triclinic La$_6$As$_2$P$_3$Se [No. 2], neutral As-on-P antisite (As$_\text{P}$) (site 2 of 2), simulation box of 36 atoms by optB88-vdW → N(E) within ~0.4 eV of E$_F$ 0.215 states/eV per atom
rhombohedral lanthanum ferrite by DFT-PBEsol → total magnetic moment per atom 0.58 μ_B/atom [lab value: LaFeO3 (orthorhombic perovskite, Pnma): saturation moment per atom 0.0088 μB (single crystal, in a saturating field, weak ferromagnetic moment of canted antiferromagnet, bulk)]